Calculations on the (110) surface of NiAu3 [P4/mmm] (8.2 Å film) with HSE03 (remark: doubtful: it includes the strain energy of another functional's geometry) yield a γ$_{surf}$ of 1.18 J m-2.

Calculations on the (0001) surface of hexagonal CsMo$_3$S$_3$ [P6$_3$/m] (4.4 Å slab) with r2SCAN+rVV10 yield an EA of 3.92 eV.